Simulation summary

cation-codoped polar orthorhombic ZrO$_{2}$ containing La (3.12% of cation sites) and Nb (3.12% of cation sites) (stress-free boundary conditions, one quasirandom Zr$_{30}$LaNbO$_{64}$ simulation cell, whole-cell polarization switching that swaps polar and spacer layers) was studied in r2SCAN+rVV10, where its mean travel of the anions relative to the cations equals 0.570 Å and its effective charge of an anion over its travel equals -1.97 e.

Within r2SCAN+rVV10, w-Zn$_{0.67}$Mg$_{0.33}$O containing uncompensated V_O at 2.08% of the O sites (stress-free, single Zn$_{32}$Mg$_{16}$O$_{47}$ special quasirandom structure, collective polarization reversal through the hexagonal-BN-like intermediate) is found to have a mean travel of the anions relative to the cations of 1.203 Å and an effective charge of an anion over its travel of -2.04 e.

cation-codoped polar orthorhombic HfO$_{2}$ containing La (6.25% of cation sites) and Nb (6.25% of cation sites) (zero external stress, single Hf$_{28}$La$_{2}$Nb$_{2}$O$_{64}$ SQS cell, concerted ferroelectric switching via tetragonal geometry) was studied in r2SCAN+rVV10 (remark: the tetragonal structure is distorted), where its mean travel of the anions relative to the cations equals 0.563 Å and its effective charge of an anion over its travel equals -1.96 e.

polar orthorhombic (Pca21) ZrO2 with Ti on 12.5% of the cation sites (stress-free, one quasi-random Zr28Ti4O64 cell, uniform polarization reversal through the tetragonal structure) was studied in r2SCAN+rVV10, where its mean travel of the anions relative to the cations equals 0.550 Å and its effective charge of an anion over its travel equals -1.97 e.